Compound, System, Theory, Remark, Density of states at the Fermi level [states/(eV atom)]
amorphous Co50Mo50, "melt-quenched, begun with parallel moments", r2SCAN on PBEsol geometries, this functional tends to overestimate metals' moments; a learned potential made the glass, 0.96